DFT results

When Ba2CoH5 (I4mm) is calculated with HSE06 hybrid DFT, the computed bandgap energy is 0.3 eV. We ran r2SCAN meta-GGA on tetragonal ScNi2Al5 (I4/mmm, #139) and found that its computed bandgap energy is 0.0 eV. When chalcopyrite silver indium diselenide (I-42d, #122) is calculated with HSE06 hybrid DFT, the computed bandgap energy is 0.9 eV. In the lab, AgInSe2 (I-42d) shows a band gap of 1.2 eV. When monoclinic Na2S3O10 (C2, #5) is calculated with DD-r2SCANH, the computed bandgap energy is 10.9 eV. We ran HSE06 hybrid DFT on NaAuF6 (R-3) and found that its computed bandgap energy is 4.7 eV. When Ni2Be5 (P6/mmm) is calculated with r2SCAN meta-GGA, the computed bandgap energy is 0.0 eV. When Na4SrSI4 (P4/nmm) is calculated with HSE06 hybrid DFT, the computed bandgap energy is 4.0 eV. We ran r2SCAN meta-GGA on tetragonal MoRuSn4 (P4/nbm, #125) and found that its computed bandgap energy is 0.0 eV.